Computed values

* rutile O2Sn, oxygen monovacancy (V_O), charge state q = 0: r2SCAN + T-matrix (remark: not checked against measurements; a lower structure may have been missed; this charge state may not be the stable one) phonon-scattering resonance frequency f_res 1.9 THz
* CH3OH on W(110): rev-vdW-DF2 (remark: this method missed its lab check on binding energies) ΔG_ads (harmonic approximation, 200 °C, 10 Pa) 0.29 eV, ΔG_ads (harmonic approximation, 300 °C, 10 Pa) 0.52 eV, ΔG_ads (harmonic approximation, 400 °C, 10 Pa) 0.75 eV